DFT results

We ran PBEsol (partly with r²SCAN force constants) + T-matrix and Boltzmann transport on interstitial W in BN (space group F-43m) (neutral, 1e20 defects/cm³) (remark: the same calculation in r2SCAN missed its lab check; from a small supercell, whose images affect the defect strongly) and found that its mean phonon-defect scattering rate from the force-constant change alone (3 THz) is 3.0 ns⁻¹, its mean phonon-defect scattering rate from the force-constant change alone (4 THz) is 12 ns⁻¹, its mean phonon-defect scattering rate from the force-constant change alone (6 THz) is 130 ns⁻¹, its mean phonon-defect scattering rate from the force-constant change alone (8 THz) is 310 ns⁻¹, its mean phonon-defect scattering rate from the force-constant change alone (12 THz) is 360 ns⁻¹ and its mean phonon-defect scattering rate from the force-constant change alone (16 THz) is 290 ns⁻¹.